Calculated properties

the reaction SiH2* → SiH* + H* on Ir(111) | harmonic transition-state theory on r²SCAN+rVV10//rev-vdW-DF2 (remark: the same calculation in rev-vdW-DF2 missed its lab check on barriers; no saddle was found on the path) | log10 of the backward rate constant in s⁻¹ (300 °C, per site at unit coverages) 4.1
Si–H bond scission (SiH* → H* + Si*) on Si-terminated C54-TiSi2(111) | harmonic transition-state theory on RPBE//rev-vdW-DF2 (remark: the surface itself rearranges) | log10 of the backward rate constant in s⁻¹ (300 °C, per site at unit coverages) 9.9
Al–Cl bond cleavage (Al(CH3CH(CH2)CH3)3Cl* → Al(CH3CH(CH2)CH3)3* + Cl*) on the Al/Ir termination of IrAl(110) | harmonic transition-state theory on RPBE//rev-vdW-DF2 (remark: the barrier may be far too high, as the path may not begin at the reactant's lowest pose; only an estimate, as no saddle converged) | log10 of the backward rate constant in s⁻¹ (300 °C, per site at unit coverages) 1.8
dissociation of adsorbed SiI3N(C(CH3)(NCH(CH3)2))(CH(CH3)2) into adsorbed iPr-amd and adsorbed SiI3 on Ni/Si-terminated NiSi(111), iPr-amd: N,N'-diisopropylacetamidinate | harmonic transition-state theory on optB88-vdW//rev-vdW-DF2 (remark: the same calculation in rev-vdW-DF2 missed its lab check on barriers; only an estimate, as no saddle converged) | log10 of the backward rate constant in s⁻¹ (300 °C, per site at unit coverages) -8.8 | log10 of the reaction probability per collision from the gas (300 °C) -0.1
Si2H6* dissociation to SiH3SiH2* + H* at the (111) surface of copper | harmonic transition-state theory on rev-vdW-DF2 (remark: this method missed its lab check on barriers; it probably has a faster way to split) | log10 of the backward rate constant in s⁻¹ (300 °C, per site at unit coverages) 11.5 | log10 of the reaction probability per collision from the gas (300 °C) 0.0
Mo((CH3)3CN)(N(CH3)2)* → Mo(N(CH3)2)* + (CH3)3CN* on the Mo(321) surface | harmonic transition-state theory on optB88-vdW//rev-vdW-DF2 (remark: the same calculation in rev-vdW-DF2 missed its lab check on barriers) | log10 of the backward rate constant in s⁻¹ (300 °C, per site at unit coverages) 7.9
dissociation of adsorbed AlBrI into AlBr* and I* on Al-terminated Al3Ta(110) | harmonic transition-state theory on r²SCAN+rVV10//rev-vdW-DF2 (remark: the same calculation in rev-vdW-DF2 missed its lab check on barriers; the surface itself rearranges) | log10 of the backward rate constant in s⁻¹ (300 °C, per site at unit coverages) 11.5
the reaction CH3CH2OH* + O* → CH3CH2O* + OH* on W(110) | harmonic transition-state theory on rev-vdW-DF2 (remark: this method missed its lab check on barriers) | log10 of the backward rate constant in s⁻¹ (300 °C, per site at unit coverages) 9.3
surface reaction MoO2Br2* + Si* → MoO2Br* + SiBr* on the Si-terminated (112) surface of tetragonal MoSi2 | harmonic transition-state theory on optB88-vdW//rev-vdW-DF2 (remark: the same calculation in rev-vdW-DF2 missed its lab check on barriers; the surface itself rearranges) | log10 of the backward rate constant in s⁻¹ (300 °C, per site at unit coverages) 0.4
dissociation of adsorbed BC into adsorbed B and C on the Si-terminated (10-12) surface of TaSi2 | harmonic transition-state theory on optB88-vdW//rev-vdW-DF2 (remark: the same calculation in rev-vdW-DF2 missed its lab check on barriers; the surface itself rearranges) | log10 of the backward rate constant in s⁻¹ (300 °C, per site at unit coverages) 3.7
SiH2OC(CF3)(CHC(CF3)(O))* → SiHOC(CF3)(CHC(CF3)(O))* + H* on Ru(0001) | harmonic transition-state theory on RPBE//rev-vdW-DF2 | log10 of the backward rate constant in s⁻¹ (300 °C, per site at unit coverages) 12.7
dissociation of adsorbed Rh(CH3C(O)CHC(CH2)O)(C2H4)2 into adsorbed Rh(C2H4)2 and adsorbed CH3C(O)CHC(CH2)O on Rh(211) | harmonic transition-state theory on RPBE//rev-vdW-DF2 (remark: a pose with a barely broken bond is lower) | log10 of the backward rate constant in s⁻¹ (300 °C, per site at unit coverages) 1.6